At the ωB97M-V/C-PCM//B3LYP-D4 level, the aqueous cleavage of the Si-O bond of SiH-O at a corner of the cage Si4O6, whose other corners bear H (a cluster model of hydrogen silsesquioxane) by water (helped by H3PO4) (3 further explicit waters, etchant at 1 mol/L, associative path) (remark: this method missed its lab check) shows a Gibbs energy of the third intermediate relative to the separated reactants (adduct, 25 °C) of 45.0 kJ/mol, a Gibbs energy of the fourth transition state relative to the separated reactants (Si-O breaks and 3 H transfers, 25 °C) of 55.6 kJ/mol and a Gibbs energy of the product complex relative to the separated reactants (25 °C) of -51.9 kJ/mol. According to DLPNO-CCSD(T)/CBS//B3LYP-D4 plus ωB97M-V/SMD solvation, the breaking of the Si-N bond by F⁻(aq) in silicon nitride modeled as the cluster Si(OH)3-NH2 (3 further explicit waters, etchant at 1 mol/L, associative path) (remark: this method missed its lab check) has a Gibbs energy of the third intermediate relative to the separated reactants (adduct, 25 °C) of 9.4 kJ/mol, a Gibbs energy of the fourth transition state relative to the separated reactants (Si-N breaks, 25 °C) of 15.7 kJ/mol and a Gibbs energy of the product complex relative to the separated reactants (25 °C) of -21.4 kJ/mol. At the ωB97M-V/C-PCM//B3LYP-D4 level, the aqueous cleavage of the Si-O bond of Si(OH)2F-OSiH3 (a cluster model of SiO2) by NH3 (3 further explicit waters, etchant at 1 mol/L, associative path) (remark: this method missed its lab check) shows a Gibbs energy of the third intermediate relative to the separated reactants (adduct, 25 °C) of 81.7 kJ/mol, a Gibbs energy of the fourth transition state relative to the separated reactants (Si-O breaks, 25 °C) of 88.7 kJ/mol and a Gibbs energy of the product complex relative to the separated reactants (25 °C) of 33.4 kJ/mol. At the PBE0-D3(BJ)/SMD//B3LYP-D4 level, the aqueous Si(NH2)3-NHCH3 + HF + H3O⁺ reaction (Si–N cleavage, SiCN cluster model) (3 further explicit waters, etchant at 1 mol/L, its parts already together, associative path) (remark: this method missed its lab check) shows a Gibbs energy of the third intermediate relative to the separated reactants (adduct, 25 °C) of -125.3 kJ/mol, a Gibbs energy of the fourth transition state relative to the separated reactants (Si-F forms, 25 °C) of -80.4 kJ/mol, a Gibbs energy of the fourth intermediate relative to the separated reactants (adduct, 25 °C) of -158.4 kJ/mol, a Gibbs energy of the fifth transition state relative to the separated reactants (Si-N breaks, 25 °C) of -116.7 kJ/mol and a Gibbs energy of the product complex relative to the separated reactants (25 °C) of -204.5 kJ/mol. According to ωB97M-V/C-PCM//B3LYP-D4, the aqueous cleavage of the Si-O bond of Si(OH)2F-OSi(OH)3 (a cluster model of SiO2) by water (helped by NH4⁺) (3 further explicit waters, etchant at 1 mol/L, associative path) (remark: this method missed its lab check) has a Gibbs energy of the third intermediate relative to the separated reactants (adduct, 25 °C) of 57.4 kJ/mol and a Gibbs energy of the product complex relative to the separated reactants (25 °C) of 31.4 kJ/mol. According to LC-ωPBE-D3(BJ)/SMD//B3LYP-D4, the aqueous cleavage of the Sn-O bond of Sn(OH)3-OGa(OH)2(H2O) (a cluster model of an oxide of In, Ga, Zn or Sn, such as IGZO or ITO) by H2O2 (keeping its O-O bond) (3 further explicit waters, etchant at 1 mol/L, a path on which the metal first binds the new group) (remark: this method missed its lab check; includes the metal's uptake of water; the metal may hold too few waters; forms with a further bridge, which can be much lower, were left out) has a Gibbs energy of the third intermediate relative to the separated reactants (with the bond whole and a new group other than water on the metal, 25 °C) of -11.3 kJ/mol, a Gibbs energy of the fourth transition state relative to the separated reactants (Sn-O breaks, 25 °C) of -11.5 kJ/mol and a Gibbs energy of the product complex relative to the separated reactants (25 °C) of -17.3 kJ/mol. According to LC-ωPBE-D3(BJ)/SMD//B3LYP-D4, Ti-O bond scission by aqueous HF2⁻ in Ti(OH)3-OSi(OH)3 (a model cluster for Ti silicate) (3 further explicit waters, etchant at 1 mol/L, a path on which the metal first binds the new group) (remark: this method missed its lab check; includes the metal's uptake of water; the metal may hold too few waters; forms with a further bridge, which can be much lower, were left out) has a Gibbs energy of the third intermediate relative to the separated reactants (with the bond whole and a new group other than water on the metal, 25 °C) of -29.4 kJ/mol, a Gibbs energy of the fourth transition state relative to the separated reactants (Ti-O breaks, 25 °C) of -22.3 kJ/mol and a Gibbs energy of the product complex relative to the separated reactants (25 °C) of -35.5 kJ/mol. At the ωB97M-V/SMD//B3LYP-D4 level, Si–O bond cleavage in Si(OH)F2-OSiH3 (SiO2 cluster model) by HO2⁻ in aqueous solution with the anion's O–O bond left intact (3 further explicit waters, etchant at 1 mol/L, associative path) (remark: this method missed its lab check) shows a Gibbs energy of the third intermediate relative to the separated reactants (adduct, 25 °C) of 11.5 kJ/mol, a Gibbs energy of the fourth transition state relative to the separated reactants (Si-O breaks, 25 °C) of 11.6 kJ/mol and a Gibbs energy of the product complex relative to the separated reactants (25 °C) of -29.4 kJ/mol.